Randomly distributed substitutional B on N sites in cubic HfN (Fm-3m) (12.0 per 100 lattice sites, or 24% of the N sites) was studied in DFT (PBEsol), where its d_min(B–B) equals 3.21 angstrom, its d_min(B–N) equals 3.16 angstrom, its d_min(B–Hf) equals 2.24 angstrom, its d_min(N–N) equals 3.09 angstrom, its d_min(N–Hf) equals 2.21 angstrom and its d_min(Hf–Hf) equals 3.16 angstrom.

Within DFT (PBEsol), amorphous-phase Rh65B35 (melt-quenched) (remark: not fully relaxed; a learned potential made the glass) is found to have a closest B···B contact of 1.81 angstrom, a closest B···Rh contact of 1.99 angstrom and a closest Rh···Rh contact of 2.47 angstrom.

Randomly placed B atoms on Si sites in WSi2 (I4/mmm) (12.2 per 100 lattice sites, or 18% of the Si sites) was studied in DFT (PBEsol), where its d_min(B–B) equals 2.04 angstrom, its d_min(B–W) equals 2.31 angstrom, its d_min(B–Si) equals 2.40 angstrom, its d_min(W–W) equals 2.90 angstrom, its d_min(W–Si) equals 2.44 angstrom and its d_min(Si–Si) equals 2.48 angstrom.

B atoms dispersed at random in the lattice interstices of cubic Al (Fm-3m) (5.8 per 100 lattice sites) was studied in DFT (PBEsol), where its d_min(B–B) equals 3.09 angstrom, its d_min(B–Al) equals 2.09 angstrom and its d_min(Al–Al) equals 2.66 angstrom.

Within DFT (PBEsol), randomly distributed substitutional B on C sites in cubic CTa (Fm-3m) (12.0 per 100 lattice sites, or 24% of the C sites) is found to have a d_min(B–B) of 3.15 angstrom, a d_min(B–C) of 3.14 angstrom, a d_min(B–Ta) of 2.23 angstrom, a d_min(C–C) of 3.13 angstrom, a d_min(C–Ta) of 2.21 angstrom and a d_min(Ta–Ta) of 3.11 angstrom.

B atoms dispersed at random in the lattice interstices of cubic Rh (Fm-3m) (12.0 per 100 lattice sites) was studied in DFT (PBEsol), where its d_min(B–B) equals 2.61 angstrom, its d_min(B–Rh) equals 1.94 angstrom and its d_min(Rh–Rh) equals 2.52 angstrom.

Within DFT (PBEsol), B atoms dispersed at random in the lattice interstices of cubic W (Im-3m) (12.0 per 100 lattice sites) is found to have a d_min(B–B) of 1.75 angstrom, a d_min(B–W) of 1.96 angstrom and a d_min(W–W) of 2.49 angstrom.